Computed values

Crystal, Space group, System, Functional, Remark, Result
fragmentation of surface-bound Co(CH2CHCH2)(CO)3 into Co(CO)3 and CH2CHCH2 adsorbates on Si-terminated CoSi2(111) after preadsorption of 6.1 × 10¹⁴ Co atoms/cm², -, supercell area of 1.49 nm², rev-vdW-DF2, "this method missed its lab check on clean surfaces' barriers; the barrier may be far too high, as the path may not begin at the reactant's lowest pose; a lower path, on which other bonds change too, may exist; only an estimate, as no saddle converged; it binds differently on the clean surface; the clean surface's value is doubtful", "transition-state destabilization relative to the clean surface, both energies referenced to the gas (positive = less stable) -2.09 eV"
clean Ir(111), -, "band of the O-C stretch of CH3 bonded to O (one mode per cell) at the reacting site before the step OMe* + H* → MeOH (earlier: MeOH dissociates at a bond to H), 1.0 nm² surface cell", r2SCAN+rVV10, such values missed their lab check in r2SCAN+rVV10, ω_harm 1038 1/cm
free-standing wurtzite (P6_3mc) AlN(0001) slab with 7 cation layers, -, "2×2 surface cell, positive face with 3 OH⁻ added, negative face with 3 H⁺ added, 1 Sc replacing Al per 33 Å² cell, located in the negative face's outermost cation layer", r2SCAN+rVV10, this method missed its lab check, "ΔE_seg from the slab center, negative if favorable 0.132 eV per Sc"
cubic C, Fd-3m, "perfect 60° dislocation with an interstitial C at its core,, Burgers vector 1/2⟨110⟩, line along ⟨110⟩, glide plane (111), core structure: glide set, with a 5/7 ring and its core atoms paired along the line, one defect per 10.1 Å of line", HSE06 on r2SCAN geometries, not checked against measurements, "most stable charge state at the dislocation core with the Fermi level at mid-gap 0.00 e; ground-state charge of the defect in bulk material away from the dislocation, E_F at the middle of the band gap 0.00 e; core-site defect level (+1/0) above bulk E_v 0.88 eV; core-site defect level (0/-1) above bulk E_v 3.07 eV; core-site defect level (-1/-2) above bulk E_v 4.12 eV; (+1/0) transition level above the bulk valence band maximum for the defect in bulk material 1.13 eV"